With PET-OMAD-S (machine-learned potential), we obtain for monoclinic La$_{4}$Ir$_{4}$Zn$_{3}$Pd [P2/m, no. 10] a Voigt–Reuss–Hill shear modulus of 36.65 GPa, a VRH-averaged elastic modulus E of 100.3 GPa, a largest normal-mode wavenumber at the simulation cell's Brillouin-zone center of 228.0 cm^-1, an enthalpy of mixing ΔH$_{mix}$ from the Imma end members LaIrPd and LaIrZn of -34.10 meV per atom, a Poisson's ratio (Voigt–Reuss–Hill average) of 0.368 and a polycrystalline longitudinal sound velocity of 3.824 km/s.
Calculations on orthorhombic IrBiS [Pca2$_{1}$, no. 29] with SevenNet-l3i5+D3(BJ) (machine-learned potential) yield a Voigt–Reuss–Hill shear modulus of 49.19 GPa, a VRH-averaged elastic modulus E of 131.4 GPa, a Poisson's ratio (Voigt–Reuss–Hill average) of 0.335, a polycrystalline longitudinal sound velocity of 3.995 km/s, a polycrystalline shear wave velocity of 1.989 km/s and an elastic Debye temperature θ$_{D}$ of 247.8 K.
Calculations on orthorhombic Ti$_{5}$In [Amm2, no. 38] with MACE-MPA-0 (machine-learned potential) yield a Voigt–Reuss–Hill shear modulus of 27.09 GPa, a VRH-averaged elastic modulus E of 74.94 GPa, a Poisson's ratio (Voigt–Reuss–Hill average) of 0.383, a polycrystalline longitudinal sound velocity of 5.122 km/s, a polycrystalline shear wave velocity of 2.229 km/s and an elastic Debye temperature θ$_{D}$ of 286.1 K.
Calculations on monoclinic Y$_{3}$In$_{3}$Se$_{5}$S [Cm, no. 8] with PET-OMat-S (machine-learned potential) yield a Voigt–Reuss–Hill shear modulus of 16.08 GPa, a VRH-averaged elastic modulus E of 41.55 GPa, a largest normal-mode wavenumber at the simulation cell's Brillouin-zone center of 223.2 cm^-1, an enthalpy of mixing ΔH$_{mix}$ from the R3m end members YInSe$_{2}$ and YInS$_{2}$ of 0.138 meV per atom, a Poisson's ratio (Voigt–Reuss–Hill average) of 0.292 and a polycrystalline longitudinal sound velocity of 3.308 km/s.
With PET-OMat-S (machine-learned potential), we obtain for orthorhombic Sr$_{2}$CaGa$_{2}$Ge$_{2}$ [Immm, no. 71] a Voigt–Reuss–Hill shear modulus of 25.32 GPa, a VRH-averaged elastic modulus E of 62.47 GPa, a Poisson's ratio (Voigt–Reuss–Hill average) of 0.234, a polycrystalline longitudinal sound velocity of 4.083 km/s, a polycrystalline shear wave velocity of 2.407 km/s and an elastic Debye temperature θ$_{D}$ of 264.2 K.
With SevenNet-0 (machine-learned potential), we obtain for rhombohedral VMoMnFeAl [R3m, no. 160] a Voigt–Reuss–Hill shear modulus of 38.24 GPa, a VRH-averaged elastic modulus E of 106.6 GPa, a second-order elastic constant C$_{11}$ of 217.7 GPa, a second-order elastic constant C$_{12}$ of 137.0 GPa, a second-order elastic constant C$_{13}$ of 127.9 GPa and a second-order elastic constant C$_{33}$ of 287.8 GPa.
Calculations on monoclinic Ti$_{3}$Rh$_{2}$Pt$_{2}$ [C2/m, no. 12] with PET-OMat-S (machine-learned potential) yield a Voigt–Reuss–Hill shear modulus of 59.59 GPa, a VRH-averaged elastic modulus E of 161.6 GPa, a Poisson's ratio (Voigt–Reuss–Hill average) of 0.356, a polycrystalline longitudinal sound velocity of 4.824 km/s, a polycrystalline shear wave velocity of 2.281 km/s and an elastic Debye temperature θ$_{D}$ of 307.7 K.
Calculations on monoclinic Fe$_{2}$Pt$_{3}$Ni$_{4}$ [C2/m, no. 12] with EAM (force field) yield a Voigt–Reuss–Hill shear modulus of 53.38 GPa, a VRH-averaged elastic modulus E of 146.7 GPa, a largest normal-mode wavenumber at the simulation cell's Brillouin-zone center of 264.0 cm^-1, a Poisson's ratio (Voigt–Reuss–Hill average) of 0.374, a polycrystalline longitudinal sound velocity of 4.293 km/s and a polycrystalline shear wave velocity of 1.923 km/s.
With r2SCAN, we obtain for ScFe4Ga4Al4 [I4/mmm] (remark: doubtful) a Voigt–Reuss–Hill shear modulus of 79.31 GPa, a VRH-averaged elastic modulus E of 190.4 GPa, a second-order elastic constant C$_{11}$ of 248.8 GPa, a second-order elastic constant C$_{12}$ of 45.29 GPa, a second-order elastic constant C$_{13}$ of 38.13 GPa and a second-order elastic constant C$_{33}$ of 215.3 GPa.
Calculations on monoclinic Ti$_{7}$Fe$_{5}$Co [Cm, no. 8] with EAM (force field) yield a Voigt–Reuss–Hill shear modulus of 57.40 GPa, a VRH-averaged elastic modulus E of 152.3 GPa, a largest normal-mode wavenumber at the simulation cell's Brillouin-zone center of 385.1 cm^-1, an enthalpy of mixing ΔH$_{mix}$ from the R$\bar{3}$m end members Ti$_{7}$Co$_{6}$ and Ti$_{7}$Fe$_{6}$ of -1.650 meV per atom, a Poisson's ratio (Voigt–Reuss–Hill average) of 0.327 and a polycrystalline longitudinal sound velocity of 6.109 km/s.
Calculations on FeIr3Ga2 [P4/mmm] with PET-OMat-S (machine-learned potential) yield a Voigt–Reuss–Hill shear modulus of 74.61 GPa, a VRH-averaged elastic modulus E of 201.5 GPa, a second-order elastic constant C$_{11}$ of 296.3 GPa, a second-order elastic constant C$_{12}$ of 179.3 GPa, a second-order elastic constant C$_{13}$ of 193.5 GPa and a second-order elastic constant C$_{33}$ of 300.2 GPa.
With MACE-MPA-0 (machine-learned potential), we obtain for HfTi7Al2N6 [P3m1] a Voigt–Reuss–Hill shear modulus of 136.3 GPa, a VRH-averaged elastic modulus E of 335.7 GPa, a second-order elastic constant C$_{11}$ of 371.1 GPa, a second-order elastic constant C$_{12}$ of 102.9 GPa, a second-order elastic constant C$_{13}$ of 135.5 GPa and a second-order elastic constant C$_{33}$ of 391.2 GPa.